Calculated properties

Crystal & System & Functional & Remark & Result \\
\hline
α-cristobalite SiO$_{2}$(101) with 4.9 single Si-OH groups per nm² & reaction O-Hf(NEtMe)3* + H2Se → O-Hf(NEtMe)2(SeH)* + HNEtMe (co-reactant's ligand exchange; following O-H* + Hf(NEtMe)4 → O-Hf(NEtMe)3* + HNEtMe; the grafted Hf is bonded to one O and one OH of the surface), 1.63 nm² supercell & transition-state theory on RPBE//r2SCAN+rVV10 & r2SCAN+rVV10 missed its lab check on barriers; a lower path may exist & log10(rate/s⁻¹) per free site from the gas at 1 Torr, 100 °C -7.5; log10(rate/s⁻¹) per free site from the gas at 1 Torr, 200 °C -5.5; log10(rate/s⁻¹) per free site from the gas at 1 Torr, 300 °C -4.2; log10(rate/s⁻¹) per free site from the gas at 1 Torr, 400 °C -3.2 \\
Si(100)-(2×1):H with one H on each dimer atom & etch step H2O2(g) → H2O (near the surface, with no covalent bond to it) + O (on the site's own Si and its neighbour Si), with the surface's Si-Si (the named bond) parted (the first reaction of H2O2 near the Si-Si dimer bond of (*Si)2(*SiH)Si(OH)), 1.18 nm² supercell & transition-state theory on RPBE//r2SCAN+rVV10 & r2SCAN+rVV10 missed its lab check on barriers; another bond may react more easily & log10(rate/s⁻¹) per free site, from the gas at 1 Torr and 25 °C -10.8; log10(rate/s⁻¹) per free site, from the gas at 1 Torr and 250 °C -5.5; log10(rate/s⁻¹) per free site, from the gas at 1 Torr and 600 °C -2.5 \\